Relaxed structures from a DFT study of these cases:
- C on O's site with added H near the interface of amorphous HfO2 on amorphous In3GaZn2O8
- C on O's site near the interface of amorphous HfO2 on amorphous In3GaZn2O8

They can include metastable forms and reference structures, such as a clean host or a free molecule. Learned potentials proposed many of the starting structures, and made any amorphous part.

A periodic cell (CGa10Hf40In30O159Zn20, charge -2), relaxed in r2SCAN:
260
Lattice="11 0 0 0 11 0 0 0 26.6804" pbc="T T T"
O 4.336 5.737 0.317
In 1.711 9.251 0.254
O 5.048 0.02 0.499
Ga 0.825 4.085 0.74
O 3.457 8.254 0.702
O 10.49 5.393 0.912
In 9.609 1.842 0.961
Zn 5.053 1.882 1.079
O 0.389 7.785 1.117
O 6.996 5.3 1.419
Zn 6.889 7.389 1.413
O 7.399 9.66 1.459
O 8.835 7.337 1.563
In 9.576 9.389 1.795
O 0.553 2.617 1.906
In 4.844 9.498 1.925
O 0.658 10.224 1.867
In 1.847 0.962 1.973
O 1.924 5.051 1.976
In 3.639 6.497 2.1
Zn 7.204 0.432 2.258
In 8.864 5.262 2.349
O 3.539 2.168 2.383
Zn 5.924 4.114 2.447
Ga 0.71 6.451 2.397
O 9.204 0.408 2.482
O 6.405 2.274 2.524
O 5.363 7.602 2.731
O 9.105 3.193 2.774
O 3.095 10.407 2.878
Zn 3.009 3.79 3.306
O 2.093 7.353 3.257
O 4.585 5.005 3.439
O 5.757 10.711 3.486
O 10.488 5.924 3.663
In 1.484 9.259 3.654
Zn 4.218 0.85 3.784
O 10.22 9.084 3.873
Zn 7.711 2.43 4.029
In 10.95 3.387 4
O 0.631 1.279 4.241
O 7.868 5.59 4.244
In 9.889 0.12 4.538
In 5.763 6.564 4.645
In 9.22 7.36 4.7
O 1.823 3.943 4.781
O 7.269 8.099 4.767
O 7.962 0.697 4.98
In 6.612 9.939 5.264
O 3.426 1.368 5.401
O 3.808 6.885 5.571
O 7.025 3.076 5.747
O 9.761 3.65 5.662
O 1.8 9.286 5.681
Ga 8.052 4.639 5.892
In 1.482 1.229 6.211
In 2.568 5.274 6.223
O 4.678 9.714 6.196
O 6.3 5.539 6.368
Ga 3.317 8.448 6.403
O 10.647 0.035 6.508
O 9.886 7.946 6.561
Ga 4.17 0.4 6.796
Zn 5.465 3.592 6.878
Zn 0.335 9.158 6.966
In 7.518 1.36 7.114
O 7.385 10.258 7.147
O 5.438 1.552 7.386
O 8.81 5.357 7.44
O 0.965 5.55 7.45
O 3.796 4.252 7.487
In 10.522 3.989 7.719
O 2.654 0.278 7.8
O 0.827 2.288 7.914
Ga 9.17 7.072 7.983
O 2.776 8.07 8.103
O 9.001 2.321 8.152
Zn 6.375 6.079 8.196
In 10.27 0.578 8.53
O 6.308 4.099 8.771
O 7.545 7.56 8.758
O 0.448 9.721 8.845
Zn 1.494 6.709 8.965
In 6.935 9.651 9.081
O 10.466 7.096 9.329
Zn 5.247 1.195 9.411
Zn 2.013 1.956 9.44
In 2.569 9.782 9.402
O 7.088 0.804 9.485
In 4.306 4.463 9.552
O 4.735 10.221 9.641
O 8.996 10.025 9.692
O 10.086 4.337 9.79
O 5.251 6.464 9.827
O 3.928 2.445 9.884
In 7.932 3.448 9.9
O 2.656 5.598 10.228
Ga 10.378 8.849 10.222
O 10.549 1.092 10.457
O 1.741 8.049 10.625
O 2.376 0.404 10.732
Ga 9.802 5.928 10.828
In 6.985 7.081 11.079
In 3.736 7.279 11.068
In 8.429 0.546 11.181
O 1.573 2.926 11.232
O 8.017 5.341 11.198
O 6.55 9.089 11.152
O 9.143 7.711 11.328
In 10.492 2.916 11.585
Ga 5.058 10.105 11.603
Zn 0.793 0.304 11.786
C 8.357 2.563 11.819
In 3.556 1.914 11.947
O 10.91 9.563 11.964
O 4.022 4.053 12.139
In 1.985 4.779 12.082
O 3.57 9.123 12.121
O 5.416 0.854 12.194
O 10.941 5.443 12.218
O 5.306 6.785 12.552
In 1.462 8.361 12.782
Zn 8.064 4.031 12.992
O 8.128 10.573 13.05
In 9.19 8.76 13.139
O 10.962 1.355 13.175
Ga 4.929 5.129 13.285
O 2.492 6.541 13.312
O 2.716 1.017 13.638
O 5.371 9.902 13.813
O 6.413 4.295 13.883
O 1.215 3.942 13.968
O 7.729 7.602 14.004
O 10.779 7.613 13.966
Zn 5.896 8.048 13.989
Hf 6.482 0.475 14.158
Zn 3.468 10.319 14.284
Hf 0.03 5.659 14.376
O 9.208 4.72 14.461
Zn 9.83 0.719 14.621
Hf 1.226 2.047 14.67
O 2.255 8.782 14.77
O 4.287 5.289 15.048
O 5.27 1.972 15.098
O 8.154 0.496 15.381
Hf 3.157 6.981 15.375
Zn 8.29 6.653 15.524
O 0.523 10.983 15.46
O 10.449 2.462 15.626
O 4.925 7.983 15.695
Hf 5.837 3.929 15.787
O 1.518 5.913 15.898
O 2.495 2.375 16.24
O 5.979 10.84 16.242
O 10.04 6 16.314
O 3.211 10.716 16.295
O 7.522 2.85 16.398
Hf 9.309 3.894 16.421
O 6.934 5.496 16.432
Hf 1.436 9.756 16.642
Hf 4.392 1.231 16.825
O 7.68 7.984 17.02
Hf 5.854 8.974 17.189
Hf 7.81 0.936 17.297
O 4.652 3.451 17.375
O 2.583 7.813 17.368
O 10.866 8.325 17.39
O 0.169 4.11 17.614
Hf 0.658 6.437 17.677
O 9.504 10.7 17.653
Hf 2.063 3.323 17.913
O 8.649 4.655 18.232
O 5.975 1.313 18.336
O 9.281 2.082 18.26
Hf 9.079 8.824 18.305
Hf 7.095 6.043 18.367
O 5.362 7.423 18.451
O 1.344 10.675 18.491
O 4.529 9.911 18.559
O 7.265 10.041 18.553
O 3.396 1.885 18.681
O 2.212 5.183 18.754
O 0.933 2.14 19.135
Hf 10.521 0.568 19.216
Hf 3.606 8.15 19.307
Hf 5.253 3.017 19.437
Hf 10.066 3.678 19.429
O 6.006 4.838 19.382
O 10.696 5.872 19.526
O 8.386 7.214 19.488
O 1.479 7.72 19.76
O 10.038 9.501 19.992
Hf 5.954 10.732 20.046
Hf 2.537 0.662 20.071
O 6.842 2.456 20.52
Hf 1.54 5.782 20.641
O 4.547 1.059 20.739
O 9.854 1.934 20.712
O 3.642 6.62 20.66
O 2.762 9.69 20.728
O 8.744 4.505 20.753
O 0.676 0.182 21.009
O 5.176 9.098 20.979
O 4.282 3.707 21.133
O 0.506 3.994 21.052
Hf 9.31 6.358 21.134
Hf 0.724 9.082 21.183
O 7.399 10.73 21.395
O 2.321 1.927 21.709
O 0.102 6.985 21.907
Hf 7.497 3.5 21.998
Hf 0.345 2.145 22.064
O 8.037 7.624 22.088
Hf 4.403 5.508 22.195
O 6.415 5.219 22.381
O 2.273 5.649 22.538
Hf 4.155 2.162 22.639
Hf 3.929 9.144 22.57
Hf 8.214 9.541 22.652
O 1.972 8.57 22.822
O 10.225 9.415 22.797
O 4.182 0.047 23.116
O 8.853 5.378 23.096
O 6.191 2.377 23.263
O 8.894 2.617 23.285
O 4.809 7.368 23.285
O 4.041 4.069 23.615
O 0.615 0.673 23.727
O 0.437 3.25 23.811
Hf 7.254 6.603 23.794
Hf 1.345 6.88 23.814
O 7.266 8.664 24.256
O 8.611 10.927 24.258
Hf 9.729 4.205 24.534
O 3.215 1.859 24.56
Hf 7.522 1.716 24.678
Hf 10.505 10.258 24.686
O 6.128 0.198 24.914
O 10.927 5.913 24.905
O 3.749 9.206 24.853
O 5.758 5.792 24.997
O 2.793 6.305 25.05
Hf 4.117 0.129 25.249
O 0.577 8.51 25.233
Hf 1.169 1.9 25.267
O 8.052 3.516 25.499
O 8.387 6.288 25.494
Hf 3.86 4.309 25.584
Hf 4.477 7.379 25.574
Hf 7.274 9.896 26.062
O 10.825 0.584 26.195
O 10.596 3.131 26.195
O 9.281 9.155 26.211
O 5.298 3.145 26.342
O 2.165 3.515 26.282
Zn 6.76 4.693 26.295
Hf 10.017 7.117 26.35
O 2.366 0.312 26.489
O 6.028 8.297 26.548
O 7.915 0.972 26.645

A periodic cell (CGa10Hf40In30O159Zn20, charge +4), relaxed in r2SCAN:
260
Lattice="11 0 0 0 11 0 0 0 26.6804" pbc="T T T"
In 1.748 9.253 0.281
O 4.395 5.742 0.362
O 5.094 10.998 0.532
Ga 0.86 4.076 0.744
O 3.494 8.263 0.764
In 9.652 1.824 0.937
O 10.527 5.38 0.905
Zn 5.063 1.866 1.088
O 0.439 7.77 1.148
O 7.017 5.3 1.435
Zn 6.935 7.395 1.449
O 7.444 9.646 1.5
O 8.885 7.338 1.648
In 9.655 9.39 1.789
O 0.611 2.611 1.92
O 0.741 10.197 1.933
In 1.903 0.946 2.013
O 1.974 5.053 1.975
In 4.877 9.511 1.985
In 3.675 6.515 2.128
Zn 7.234 0.415 2.257
In 8.901 5.229 2.312
Zn 5.909 4.126 2.445
Ga 0.762 6.439 2.422
O 9.269 0.4 2.45
O 3.591 2.151 2.456
O 6.431 2.277 2.478
O 9.176 3.18 2.762
O 5.406 7.613 2.784
O 3.155 10.409 2.998
Zn 3.03 3.802 3.28
O 2.131 7.295 3.381
O 4.606 5.029 3.511
O 5.8 10.711 3.565
O 10.538 5.85 3.659
In 1.585 9.225 3.742
Zn 4.269 0.873 3.865
Zn 7.753 2.43 3.894
O 10.322 9.094 3.912
In 0.021 3.397 3.955
O 7.927 5.604 4.232
O 0.759 1.278 4.258
In 9.997 0.15 4.455
In 5.805 6.583 4.648
In 9.26 7.364 4.568
O 1.863 3.962 4.794
O 8.041 0.677 4.854
O 7.321 8.073 4.901
In 6.664 9.922 5.301
O 3.584 1.34 5.57
O 7.049 3.083 5.611
O 9.816 3.622 5.657
Ga 8.1 4.619 5.818
O 3.913 7 5.779
O 1.911 9.386 5.849
In 2.65 5.351 6.107
In 1.604 1.06 6.204
O 6.346 5.479 6.336
O 10.653 0.08 6.505
O 10.034 7.774 6.46
O 4.854 9.734 6.536
Ga 3.415 8.549 6.63
In 7.69 1.411 6.801
Zn 5.459 3.575 6.766
Zn 0.225 9.203 6.877
Ga 4.362 0.471 7.005
O 7.571 10.346 7.149
O 3.767 4.214 7.415
O 1.093 5.627 7.446
O 5.697 1.582 7.509
In 10.761 4.017 7.528
O 8.839 5.179 7.517
O 0.847 2.237 7.889
Ga 9.257 6.975 7.862
O 2.822 0.34 7.994
Zn 6.326 6.125 8.088
O 8.951 2.22 8.182
O 3.008 8.176 8.447
O 7.64 7.48 8.537
In 10.345 0.66 8.582
O 6.229 3.946 8.662
O 0.388 9.786 8.802
In 7.146 9.449 8.95
Zn 1.481 6.803 8.966
Zn 2.227 2.036 9.246
In 8.153 3.874 9.314
O 10.457 7.115 9.288
In 4.232 4.525 9.447
Zn 5.831 1.933 9.499
In 2.364 9.923 9.57
O 10.178 4.402 9.699
O 9.009 10.097 9.722
O 5.476 6.231 9.821
O 4.029 2.505 9.9
O 6.32 0.111 10.022
O 2.769 5.915 10.215
Ga 10.441 8.887 10.288
In 4.093 7.591 10.549
O 10.236 1.291 10.617
O 2.086 0.65 10.69
O 7.426 2.514 10.782
Ga 9.817 6.065 10.783
O 1.29 8.233 10.787
O 6.196 8.711 10.797
In 8.244 0.595 11.04
O 1.631 3.17 11.054
O 8.096 5.203 11.144
O 3.743 9.529 11.159
O 9.092 7.753 11.321
In 10.615 3.255 11.404
In 6.998 6.934 11.439
Ga 5.409 10.325 11.562
Zn 0.624 0.459 11.89
In 3.448 1.971 11.903
In 2.06 4.981 11.975
O 10.916 5.449 12.138
O 10.69 9.787 12.137
O 3.949 4.072 12.184
Zn 7.265 3.633 12.31
O 5.338 1.086 12.378
O 5.015 6.857 12.515
O 7.673 10.551 12.758
In 1.195 8.382 12.864
C 9.553 2.274 13.058
In 9.007 8.896 13.136
Ga 4.801 5.201 13.297
O 2.303 0.973 13.43
O 10.339 1.304 13.42
O 8.368 2.321 13.477
O 2.121 6.479 13.483
O 5.119 9.952 13.621
O 7.472 7.554 13.681
O 6.382 4.391 13.759
O 1.01 3.834 13.91
Zn 5.637 8.13 13.924
O 10.52 7.635 13.983
Hf 6.339 0.493 14.225
Hf 0.125 5.7 14.29
Zn 3.289 10.462 14.282
O 2.284 8.784 14.629
Hf 1.146 2.036 14.782
O 4.169 5.287 15.049
O 5.109 1.976 15.069
O 9.396 5.217 15.17
Zn 7.913 6.592 15.307
O 8.038 0.167 15.398
Zn 9.857 0.376 15.431
Hf 3.045 6.999 15.402
O 0.634 10.894 15.41
Hf 5.709 3.904 15.748
O 4.84 7.981 15.666
O 10.413 2.295 15.786
O 1.275 6.04 15.96
O 2.436 2.436 16.205
O 5.816 10.835 16.201
O 7.403 2.72 16.297
O 3.132 10.748 16.261
O 6.777 5.45 16.419
Hf 9.185 3.701 16.533
Hf 1.471 9.719 16.77
Hf 4.329 1.235 16.881
O 7.659 7.938 16.89
Hf 5.801 8.941 17.173
Hf 7.689 0.861 17.318
O 2.541 7.854 17.314
O 4.648 3.407 17.357
O 10.79 8.202 17.37
O 0.121 4.205 17.572
O 9.499 10.714 17.593
Hf 1.981 3.34 17.935
Hf 0.841 6.531 17.933
O 8.692 4.774 18.128
O 9.146 2.116 18.237
O 5.915 1.274 18.35
Hf 9.033 8.784 18.286
Hf 7.054 6.045 18.357
O 5.362 7.419 18.445
O 4.504 9.898 18.518
O 7.229 10.019 18.477
O 1.288 10.689 18.49
O 3.316 1.885 18.68
O 2.252 5.15 18.804
O 0.82 2.167 19.08
Hf 10.448 0.581 19.253
O 6.004 4.81 19.349
Hf 5.221 3.017 19.492
Hf 10.066 3.717 19.46
O 8.358 7.223 19.459
Hf 3.701 8.159 19.488
O 10.711 5.884 19.566
O 1.542 7.672 19.713
O 10.042 9.487 19.924
Hf 5.897 10.718 20.049
Hf 2.494 0.68 20.133
O 6.812 2.432 20.516
O 4.504 1.033 20.737
O 9.808 1.968 20.697
O 8.681 4.534 20.681
O 3.649 6.572 20.736
O 2.702 9.709 20.748
Hf 1.558 5.739 20.772
O 5.073 9.04 20.924
O 0.607 0.191 21.005
O 0.488 3.982 21.056
O 4.278 3.702 21.173
Hf 9.297 6.363 21.17
Hf 0.691 9.078 21.215
O 7.355 10.642 21.352
O 2.28 1.925 21.736
O 0.133 6.983 21.89
Hf 7.516 3.47 22.001
Hf 0.283 2.122 22.132
O 8.03 7.62 22.093
Hf 4.439 5.491 22.304
O 6.445 5.191 22.405
O 2.278 5.62 22.627
Hf 4.155 2.147 22.684
Hf 3.9 9.134 22.651
Hf 8.204 9.533 22.68
O 1.959 8.572 22.836
O 10.225 9.401 22.775
O 4.216 0.028 23.13
O 8.902 5.368 23.068
O 6.211 2.349 23.247
O 8.944 2.603 23.264
O 4.812 7.379 23.307
O 0.606 0.664 23.73
O 4.062 4.034 23.67
O 0.468 3.248 23.828
Hf 7.294 6.584 23.831
Hf 1.378 6.885 23.901
O 7.293 8.64 24.283
O 8.635 10.916 24.255
O 3.221 1.813 24.566
Hf 9.754 4.202 24.552
Hf 7.542 1.695 24.686
Hf 10.518 10.239 24.706
O 6.152 0.181 24.932
O 10.953 5.904 24.924
O 3.745 9.195 24.883
O 5.778 5.793 25.004
O 2.823 6.311 25.116
Hf 4.147 0.116 25.288
Hf 1.201 1.879 25.284
O 0.601 8.496 25.262
O 8.062 3.507 25.474
O 8.435 6.252 25.506
Hf 3.881 4.318 25.641
Hf 4.521 7.382 25.627
Hf 7.3 9.888 26.1
O 10.871 0.54 26.21
O 10.622 3.11 26.201
O 9.305 9.136 26.234
O 2.195 3.489 26.299
Zn 6.78 4.672 26.312
O 5.312 3.139 26.367
Hf 10.056 7.102 26.378
O 2.412 0.313 26.54
O 7.949 0.956 26.644
O 6.068 8.287 26.585

A periodic cell (CGa10Hf40In30O159Zn20, charge +4), relaxed in r2SCAN:
260
Lattice="11 0 0 0 11 0 0 0 26.6804" pbc="T T T"
In 1.737 9.239 0.28
O 4.387 5.727 0.358
O 5.089 10.98 0.521
Ga 0.848 4.066 0.74
O 3.485 8.248 0.755
In 9.641 1.816 0.93
O 10.512 5.369 0.906
Zn 5.044 1.848 1.071
O 0.426 7.757 1.147
O 7.006 5.287 1.432
Zn 6.921 7.382 1.449
O 7.426 9.633 1.498
O 8.871 7.325 1.655
In 9.636 9.375 1.783
O 0.593 2.604 1.92
O 0.718 10.185 1.926
In 1.879 0.934 1.998
O 1.962 5.042 1.97
In 4.863 9.492 1.975
In 3.661 6.502 2.122
Zn 7.214 0.404 2.247
In 8.886 5.216 2.314
O 9.249 0.388 2.437
O 3.571 2.136 2.438
Zn 5.884 4.109 2.418
Ga 0.746 6.424 2.42
O 6.408 2.259 2.467
O 9.158 3.167 2.767
O 5.391 7.596 2.787
O 3.132 10.392 2.977
Zn 3.011 3.787 3.266
O 2.117 7.285 3.373
O 4.593 5.008 3.501
O 5.775 10.694 3.56
O 10.527 5.827 3.66
In 1.563 9.212 3.732
Zn 4.244 0.857 3.841
Zn 7.724 2.424 3.882
O 10.299 9.075 3.911
In 10.994 3.388 3.968
O 0.718 1.263 4.248
O 7.916 5.582 4.248
In 9.963 0.132 4.439
In 5.786 6.549 4.649
In 9.238 7.343 4.568
O 8.007 0.657 4.835
O 1.85 3.93 4.785
O 7.296 8.046 4.912
In 6.638 9.898 5.292
O 3.525 1.294 5.541
O 7.026 3.073 5.598
O 9.8 3.604 5.686
Ga 8.092 4.596 5.839
O 3.881 6.945 5.786
O 1.878 9.357 5.846
In 2.617 5.297 6.124
In 1.552 1.034 6.187
O 6.322 5.447 6.349
O 10.606 0.058 6.496
O 10.018 7.728 6.462
O 4.819 9.685 6.516
Ga 3.378 8.5 6.616
In 7.667 1.403 6.772
Zn 5.441 3.564 6.768
Zn 0.181 9.183 6.863
Ga 4.314 0.419 6.957
O 7.536 10.341 7.144
O 5.652 1.538 7.437
O 3.733 4.154 7.435
O 1.068 5.567 7.468
In 10.705 3.981 7.594
O 8.798 5.146 7.561
O 0.803 2.192 7.883
Ga 9.239 6.939 7.872
O 2.794 0.31 7.984
Zn 6.332 6.113 8.088
O 8.875 2.2 8.199
O 2.972 8.145 8.44
O 7.625 7.491 8.513
In 10.285 0.648 8.576
O 6.198 3.864 8.689
O 0.325 9.768 8.792
In 7.127 9.445 8.943
Zn 1.464 6.758 8.966
Zn 2.23 1.995 9.171
O 10.454 7.069 9.287
Zn 5.799 1.889 9.387
In 8.121 3.827 9.427
In 4.213 4.493 9.459
In 2.305 9.893 9.547
O 8.975 10.101 9.741
O 10.196 4.288 9.761
O 5.443 6.222 9.784
O 4.006 2.436 9.892
O 6.272 0.105 10.035
O 2.758 5.9 10.236
Ga 10.403 8.85 10.284
In 4.076 7.592 10.518
O 10.102 1.382 10.584
O 1.954 0.624 10.657
Ga 9.821 6.004 10.772
O 1.275 8.24 10.779
O 6.197 8.705 10.8
O 7.315 2.498 10.879
In 8.201 0.599 11.045
O 8.103 5.281 10.98
O 1.689 3.182 11.076
O 3.728 9.55 11.108
O 9.113 7.74 11.322
In 6.993 6.907 11.398
In 10.684 3.171 11.535
Ga 5.39 10.307 11.552
Zn 0.481 0.452 11.838
In 3.303 1.897 11.843
In 2.101 4.981 12.018
O 4.11 4.058 12.09
O 10.646 9.766 12.133
Zn 6.052 3.054 12.205
O 10.897 5.355 12.154
O 5.327 1.184 12.417
O 5.02 6.873 12.492
O 7.698 10.603 12.804
In 1.197 8.414 12.852
C 8.841 3.078 13.093
In 8.993 8.864 13.12
O 10.723 1.614 13.167
Ga 4.781 5.261 13.331
O 2.487 1.003 13.523
O 2.155 6.538 13.456
O 5.11 9.954 13.53
O 8.092 2.434 13.653
O 6.261 4.244 13.721
O 7.464 7.553 13.687
O 1.212 3.957 13.893
Zn 5.636 8.134 13.905
O 10.537 7.628 13.958
Hf 6.314 0.452 14.279
Hf 0.134 5.718 14.292
Zn 3.306 10.448 14.332
Hf 1.174 2.103 14.679
O 2.226 8.821 14.652
Zn 9.836 0.655 14.838
O 5.139 1.952 15.112
O 4.148 5.329 15.066
O 9.399 5.252 15.164
Zn 7.931 6.624 15.33
O 8.09 0.283 15.352
Hf 3.03 7.049 15.425
O 0.525 10.971 15.383
O 10.39 2.435 15.615
O 4.831 8.024 15.638
Hf 5.708 3.905 15.761
O 1.267 6.072 15.959
O 2.429 2.405 16.224
O 5.821 10.771 16.157
O 7.42 2.764 16.318
O 3.097 10.732 16.289
O 6.774 5.462 16.4
Hf 9.203 3.742 16.549
Hf 1.354 9.781 16.715
Hf 4.304 1.216 16.891
O 7.662 7.934 16.897
Hf 5.803 8.93 17.188
Hf 7.763 0.878 17.303
O 2.526 7.881 17.321
O 4.613 3.415 17.355
O 10.777 8.22 17.36
O 0.133 4.203 17.568
O 9.485 10.714 17.654
Hf 2.005 3.341 17.924
Hf 0.849 6.558 17.934
O 8.711 4.822 18.14
O 9.193 2.145 18.198
O 5.94 1.274 18.306
Hf 9.029 8.797 18.306
Hf 7.056 6.049 18.355
O 5.339 7.404 18.434
O 4.512 9.91 18.511
O 7.22 10.015 18.459
O 1.273 10.707 18.479
O 3.331 1.878 18.686
O 2.252 5.17 18.796
O 0.843 2.18 19.091
Hf 10.465 0.586 19.25
O 6.02 4.793 19.335
Hf 5.229 3.004 19.476
Hf 10.094 3.732 19.462
O 8.337 7.23 19.474
Hf 3.682 8.172 19.471
O 10.716 5.895 19.567
O 1.536 7.682 19.717
O 10.051 9.466 19.944
Hf 5.909 10.725 20.037
Hf 2.494 0.682 20.132
O 6.823 2.409 20.498
O 4.511 1.033 20.73
O 9.812 1.979 20.686
O 8.692 4.53 20.682
O 3.649 6.59 20.734
O 2.7 9.712 20.741
Hf 1.563 5.748 20.767
O 5.076 9.051 20.91
O 0.608 0.192 21.009
O 0.495 3.99 21.059
O 4.29 3.698 21.159
Hf 9.296 6.365 21.17
Hf 0.69 9.079 21.222
O 7.369 10.634 21.34
O 2.283 1.926 21.735
O 0.134 6.981 21.896
Hf 7.519 3.457 21.983
Hf 0.284 2.122 22.128
O 8.027 7.617 22.098
Hf 4.443 5.486 22.289
O 6.448 5.181 22.395
O 2.285 5.62 22.621
Hf 3.909 9.124 22.639
Hf 4.157 2.144 22.677
Hf 8.204 9.529 22.679
O 1.968 8.564 22.835
O 10.224 9.396 22.783
O 4.208 0.022 23.121
O 8.901 5.37 23.067
O 6.213 2.341 23.234
O 8.941 2.599 23.256
O 4.828 7.369 23.298
O 0.598 0.661 23.728
O 4.063 4.03 23.658
O 0.466 3.245 23.825
Hf 7.285 6.579 23.824
Hf 1.374 6.879 23.895
O 7.287 8.637 24.282
O 8.631 10.913 24.252
Hf 9.748 4.197 24.546
O 3.219 1.811 24.563
Hf 7.537 1.689 24.678
Hf 10.512 10.235 24.708
O 6.144 0.177 24.924
O 10.949 5.898 24.925
O 3.752 9.182 24.872
O 5.771 5.78 25
O 2.82 6.302 25.108
Hf 4.14 0.105 25.276
Hf 1.197 1.875 25.279
O 0.595 8.49 25.259
O 8.059 3.498 25.47
O 8.425 6.243 25.505
Hf 3.874 4.307 25.63
Hf 4.517 7.37 25.619
Hf 7.286 9.88 26.096
O 10.866 0.538 26.21
O 10.615 3.103 26.195
O 9.295 9.127 26.234
O 2.188 3.482 26.297
Zn 6.778 4.665 26.305
O 5.307 3.132 26.363
Hf 10.047 7.091 26.374
O 2.404 0.298 26.53
O 7.938 0.947 26.639
O 6.06 8.273 26.584
